{"compound": "TmNiGa", "space_group": "Pnma", "method": "r2SCAN", "Δ_SC (no 4f moments) [meV]": 0.089, "London penetration depth λ_L without 4f magnetic moments [nm]": 65, "superconducting ξ with 4f magnetism excluded [nm]": 660, "renormalized Sommerfeld coefficient γ_0(1 + λ_ep) [mJ/(K² mol of formula units)]": 5.5, "sum of the spin-up and spin-down DOS at the Fermi energy [per eV per atom]": 0.53, "Drude plasma frequency [eV]": 3.7}
{"compound": "Heusler TbPd2Sn", "method": "r2SCAN", "Δ_SC (no 4f moments) [meV]": 1.3, "pairing gap spread in the absence of 4f magnetic moments [%]": 45, "London penetration depth λ_L without 4f magnetic moments [nm]": 78, "superconducting ξ with 4f magnetism excluded [nm]": 28, "renormalized Sommerfeld coefficient γ_0(1 + λ_ep) [mJ/(K² mol of formula units)]": 14, "sum of the spin-up and spin-down DOS at the Fermi energy [per eV per atom]": 0.48}
{"compound": "DyPd2Ge2", "space_group": "I4/mmm", "method": "r2SCAN", "Δ_SC (no 4f moments) [meV]": 0.16, "pairing gap spread in the absence of 4f magnetic moments [%]": 50, "London penetration depth λ_L without 4f magnetic moments [nm]": 44, "superconducting ξ with 4f magnetism excluded [nm]": 590, "renormalized Sommerfeld coefficient γ_0(1 + λ_ep) [mJ/(K² mol of formula units)]": 7.9, "sum of the spin-up and spin-down DOS at the Fermi energy [per eV per atom]": 0.44}
{"compound": "PrNiGe2", "space_group": "Cmcm", "method": "r2SCAN", "Δ_SC (no 4f moments) [meV]": 0.043, "London penetration depth λ_L without 4f magnetic moments [nm]": 52, "superconducting ξ with 4f magnetism excluded [nm]": 2000, "renormalized Sommerfeld coefficient γ_0(1 + λ_ep) [mJ/(K² mol of formula units)]": 5.5, "sum of the spin-up and spin-down DOS at the Fermi energy [per eV per atom]": 0.42, "Drude plasma frequency [eV]": 4.5}
{"compound": "TmPd2In", "space_group": "Fm-3m", "method": "r2SCAN", "Δ_SC (no 4f moments) [meV]": 0.10, "London penetration depth λ_L without 4f magnetic moments [nm]": 39, "superconducting ξ with 4f magnetism excluded [nm]": 1100, "renormalized Sommerfeld coefficient γ_0(1 + λ_ep) [mJ/(K² mol of formula units)]": 6.4, "sum of the spin-up and spin-down DOS at the Fermi energy [per eV per atom]": 0.45, "Drude plasma frequency [eV]": 6.2}
{"compound": "NdTl3", "space_group": "Pm-3m, no. 221", "method": "r2SCAN", "Δ_SC (no 4f moments) [meV]": 0.16, "pairing gap spread in the absence of 4f magnetic moments [%]": 18, "London penetration depth λ_L without 4f magnetic moments [nm]": 41, "superconducting ξ with 4f magnetism excluded [nm]": 740, "renormalized Sommerfeld coefficient γ_0(1 + λ_ep) [mJ/(K² mol of formula units)]": 7.1, "sum of the spin-up and spin-down DOS at the Fermi energy [per eV per atom]": 0.48}
{"compound": "PrNiGa2", "space_group": "Cmmm, no. 65", "method": "r2SCAN", "Δ_SC (no 4f moments) [meV]": 0.38, "pairing gap spread in the absence of 4f magnetic moments [%]": 91, "London penetration depth λ_L without 4f magnetic moments [nm]": 57, "superconducting ξ with 4f magnetism excluded [nm]": 170, "renormalized Sommerfeld coefficient γ_0(1 + λ_ep) [mJ/(K² mol of formula units)]": 9.2, "sum of the spin-up and spin-down DOS at the Fermi energy [per eV per atom]": 0.59}
{"compound": "Nd3Pt2", "space_group": "R-3, no. 148", "method": "r2SCAN", "Δ_SC (no 4f moments) [meV]": 0.45, "pairing gap spread in the absence of 4f magnetic moments [%]": 22, "London penetration depth λ_L without 4f magnetic moments [nm]": 120, "superconducting ξ with 4f magnetism excluded [nm]": 57, "renormalized Sommerfeld coefficient γ_0(1 + λ_ep) [mJ/(K² mol of formula units)]": 20, "sum of the spin-up and spin-down DOS at the Fermi energy [per eV per atom]": 0.93}
{"compound": "HoCuSb2", "space_group": "P4/nmm", "method": "r2SCAN", "Δ_SC (no 4f moments) [meV]": 0.032, "London penetration depth λ_L without 4f magnetic moments [nm]": 46, "superconducting ξ with 4f magnetism excluded [nm]": 4000, "renormalized Sommerfeld coefficient γ_0(1 + λ_ep) [mJ/(K² mol of formula units)]": 4.0, "sum of the spin-up and spin-down DOS at the Fermi energy [per eV per atom]": 0.30, "Drude plasma frequency [eV]": 5.1}
{"compound": "Tb2Pd2In", "space_group": "P4/mbm, no. 127", "method": "r2SCAN", "Δ_SC (no 4f moments) [meV]": 0.028, "London penetration depth λ_L without 4f magnetic moments [nm]": 62, "superconducting ξ with 4f magnetism excluded [nm]": 2700, "renormalized Sommerfeld coefficient γ_0(1 + λ_ep) [mJ/(K² mol of formula units)]": 8.1, "sum of the spin-up and spin-down DOS at the Fermi energy [per eV per atom]": 0.49, "Drude plasma frequency [eV]": 3.8}
{"compound": "PrRhGe3", "space_group": "I4mm, no. 107", "method": "r2SCAN", "Δ_SC (no 4f moments) [meV]": 0.063, "London penetration depth λ_L without 4f magnetic moments [nm]": 57, "superconducting ξ with 4f magnetism excluded [nm]": 1500, "renormalized Sommerfeld coefficient γ_0(1 + λ_ep) [mJ/(K² mol of formula units)]": 5.3, "sum of the spin-up and spin-down DOS at the Fermi energy [per eV per atom]": 0.32, "Drude plasma frequency [eV]": 4.1}
{"compound": "Nd5Ir2", "space_group": "C2/c", "method": "r2SCAN", "Δ_SC (no 4f moments) [meV]": 0.39, "pairing gap spread in the absence of 4f magnetic moments [%]": 30, "London penetration depth λ_L without 4f magnetic moments [nm]": 120, "superconducting ξ with 4f magnetism excluded [nm]": 71, "renormalized Sommerfeld coefficient γ_0(1 + λ_ep) [mJ/(K² mol of formula units)]": 27, "sum of the spin-up and spin-down DOS at the Fermi energy [per eV per atom]": 0.92}
{"compound": "ErPdAl", "space_group": "P-62m, no. 189", "method": "r2SCAN", "Δ_SC (no 4f moments) [meV]": 0.10, "London penetration depth λ_L without 4f magnetic moments [nm]": 53, "superconducting ξ with 4f magnetism excluded [nm]": 690, "renormalized Sommerfeld coefficient γ_0(1 + λ_ep) [mJ/(K² mol of formula units)]": 6.3, "sum of the spin-up and spin-down DOS at the Fermi energy [per eV per atom]": 0.60, "Drude plasma frequency [eV]": 4.5}
{"compound": "L21 NdAg2In", "method": "r2SCAN", "Δ_SC (no 4f moments) [meV]": 0.037, "London penetration depth λ_L without 4f magnetic moments [nm]": 53, "superconducting ξ with 4f magnetism excluded [nm]": 2800, "renormalized Sommerfeld coefficient γ_0(1 + λ_ep) [mJ/(K² mol of formula units)]": 4.6, "sum of the spin-up and spin-down DOS at the Fermi energy [per eV per atom]": 0.34, "Drude plasma frequency [eV]": 4.5}
{"compound": "SmCuSb2", "space_group": "P4/nmm, no. 129", "method": "r2SCAN", "Δ_SC (no 4f moments) [meV]": 0.026, "London penetration depth λ_L without 4f magnetic moments [nm]": 46, "superconducting ξ with 4f magnetism excluded [nm]": 5000, "renormalized Sommerfeld coefficient γ_0(1 + λ_ep) [mJ/(K² mol of formula units)]": 4.1, "sum of the spin-up and spin-down DOS at the Fermi energy [per eV per atom]": 0.31, "Drude plasma frequency [eV]": 5.1}
{"compound": "HoZn2", "space_group": "Imma, no. 74", "method": "r2SCAN", "Δ_SC (no 4f moments) [meV]": 0.069, "London penetration depth λ_L without 4f magnetic moments [nm]": 55, "superconducting ξ with 4f magnetism excluded [nm]": 1100, "renormalized Sommerfeld coefficient γ_0(1 + λ_ep) [mJ/(K² mol of formula units)]": 5.0, "sum of the spin-up and spin-down DOS at the Fermi energy [per eV per atom]": 0.49, "Drude plasma frequency [eV]": 4.3}
{"compound": "SmAuSb2", "space_group": "P4/nmm, no. 129", "method": "r2SCAN", "Δ_SC (no 4f moments) [meV]": 0.10, "London penetration depth λ_L without 4f magnetic moments [nm]": 49, "superconducting ξ with 4f magnetism excluded [nm]": 1100, "renormalized Sommerfeld coefficient γ_0(1 + λ_ep) [mJ/(K² mol of formula units)]": 5.2, "sum of the spin-up and spin-down DOS at the Fermi energy [per eV per atom]": 0.37, "Drude plasma frequency [eV]": 4.9}
{"compound": "Pr2Ni2Sn", "space_group": "Immm, no. 71", "method": "r2SCAN", "Δ_SC (no 4f moments) [meV]": 0.080, "London penetration depth λ_L without 4f magnetic moments [nm]": 75, "superconducting ξ with 4f magnetism excluded [nm]": 680, "renormalized Sommerfeld coefficient γ_0(1 + λ_ep) [mJ/(K² mol of formula units)]": 10, "sum of the spin-up and spin-down DOS at the Fermi energy [per eV per atom]": 0.57, "Drude plasma frequency [eV]": 3.2}
{"compound": "NdNiGa", "space_group": "Pnma, no. 62", "method": "r2SCAN", "Δ_SC (no 4f moments) [meV]": 0.16, "pairing gap spread in the absence of 4f magnetic moments [%]": 44, "London penetration depth λ_L without 4f magnetic moments [nm]": 89, "superconducting ξ with 4f magnetism excluded [nm]": 260, "renormalized Sommerfeld coefficient γ_0(1 + λ_ep) [mJ/(K² mol of formula units)]": 6.3, "sum of the spin-up and spin-down DOS at the Fermi energy [per eV per atom]": 0.58}
{"compound": "Tb4CoCd", "space_group": "F-43m, no. 216", "method": "r2SCAN", "Δ_SC (no 4f moments) [meV]": 0.097, "London penetration depth λ_L without 4f magnetic moments [nm]": 130, "superconducting ξ with 4f magnetism excluded [nm]": 330, "renormalized Sommerfeld coefficient γ_0(1 + λ_ep) [mJ/(K² mol of formula units)]": 14, "sum of the spin-up and spin-down DOS at the Fermi energy [per eV per atom]": 0.66, "Drude plasma frequency [eV]": 1.9}
{"compound": "SmRu2B2", "space_group": "Fddd", "method": "r2SCAN", "Δ_SC (no 4f moments) [meV]": 0.023, "London penetration depth λ_L without 4f magnetic moments [nm]": 81, "superconducting ξ with 4f magnetism excluded [nm]": 2500, "renormalized Sommerfeld coefficient γ_0(1 + λ_ep) [mJ/(K² mol of formula units)]": 5.3, "sum of the spin-up and spin-down DOS at the Fermi energy [per eV per atom]": 0.33, "Drude plasma frequency [eV]": 2.9}
{"compound": "PrZn3", "space_group": "Pnma, no. 62", "method": "r2SCAN", "Δ_SC (no 4f moments) [meV]": 0.68, "pairing gap spread in the absence of 4f magnetic moments [%]": 14, "London penetration depth λ_L without 4f magnetic moments [nm]": 82, "superconducting ξ with 4f magnetism excluded [nm]": 59, "renormalized Sommerfeld coefficient γ_0(1 + λ_ep) [mJ/(K² mol of formula units)]": 11, "sum of the spin-up and spin-down DOS at the Fermi energy [per eV per atom]": 0.65}